Calculated properties

## Sr2Ag(AsO4)2 (space group C2/m)
r²SCAN results
formation enthalpy: -1.9 eV atom⁻¹

## Ca2Pd2Sb (space group Fdd2), slab: large
RPBE results
remark: +1.52 eV and +1.41 eV on other faces
E_ads of OOH (RPBE): 1.32 eV

## Sb2TeSe2 (space group No. 160)
r²SCAN+rVV10 results
formation enthalpy: -0.2 eV atom⁻¹

## SnBi12O20 (space group No. 197), Ga-on-Sn substitution
the study of a defect (r²SCAN, along one configuration coordinate) results
full width at half-maximum (FWHM) of the defect-related PL band at 300 K: 0.53 eV
defect electron-phonon coupling strength (Huang-Rhys S): 15.2

## Sc6N5 (space group C2/m), (131) surface
LDA results
surface energy σ: 1.5 J m-2

## NbTa2B2 (space group No. 127), (210) face
r²SCAN results
surface energy σ: 3.5 J m-2

## P4S6 (space group P21/m)
r²SCAN+rVV10 results
ρ: 2.24 g/cm^3
E_compound − E_competing phases: 16 meV/atom
crystal binding energy relative to isolated atoms: 3.45 eV atom⁻¹

## Pr15SbI16O80 (space group No. 5)
r²SCAN results
average volume per atom: 15 Å3/atom

## NiZrSi2 (space group No. 63)
r²SCAN, at 300 K with vibrations results
vibrationally corrected r²SCAN volume at 300 K: 14.67 Å3/atom

## Os13Mn3 (space group No. 38), (111) face
r²SCAN results
surface energy σ: 2.6 J m-2

## Ge4Se9 (space group No. 29)
HSE06 results
calculated Eg (direct): 2.32 eV

## Ga8Ti24C16O (space group No. 156), without spin polarization
r²SCAN results
formation enthalpy: -1.0 eV atom⁻¹

## Zr2Cr4Si5 (space group Ibam), (001) surface, no spin
r²SCAN results
E_vac − EF: 4.0 eV

## Fe4NbTi (space group No. 164), (10-10) face
r²SCAN results
r²SCAN adsorption energy of O: -2.93 eV
r²SCAN adsorption energy of C: 1.26 eV
difference in adsorption energies (C minus O) at the r²SCAN level: 4.191 eV

## Mg4TeSe3 (space group No. 31), (110) face
r²SCAN+rVV10 results
surface energy σ: 0.6 J m-2

## zinc-blende BP (space group F-43m), (111) surface
r²SCAN results
remark: may be polar
surface energy σ: 2.7 J m-2

## Sr7CoTi6Ir2O24 (space group Cm)
r²SCAN results
shear modulus: 86 GPa
Young's modulus of elasticity: 221 GPa

## Ta2YN4 (space group No. 63)
PBEsol results
average volume per atom: 11 Å3/atom

## Ti3GaN2 (space group No. 194)
r²SCAN results
elongation of the equilibrium morphology: 1.47
particle flatness (Wulff model): 1
dominant facet family's share of the equilibrium crystal shape (ECS) area: 45 %
Wulff-shape surface energy Σγ_hkl A_hkl/ΣA_hkl: 1.94 J m-2
formation energy of a 5 nm nanoparticle: -1.338 eV atom⁻¹
Wadell sphericity of the Wulff polyhedron: 0.92

## PdGeSb (space group No. 61)
r²SCAN+rVV10 results
ρ: 8.29 g/cm^3
E_compound − E_competing phases: 22 meV/atom
crystal binding energy relative to isolated atoms: 4.07 eV atom⁻¹
Fermi-level density of states: 0.13 per eV per atom

## Sr2GeO4 (space group I4/mmm), no spin
r²SCAN results
calculated energy gap: 3.5 eV

## Ca8Mo15O32As (space group No. 5)
r²SCAN+U results
remark: the magnetic order is undecided
largest site-resolved magnetic moment: 1.78 μ_B
μ_0M_s: 0.05 T
ferromagnetic stabilization energy relative to the lowest competing magnetic order: -73 meV per magnetic atom

## delafossite AgScO2 (space group R-3m)
HSE06 results
smallest HSE06 direct gap between the first and second conduction bands near the band edge (up to 5 eV): 2.35 eV

## GdICl2 (space group C2/m)
r²SCAN+rVV10 results
magnetic moment: 0.0 Bohr magnetons per atom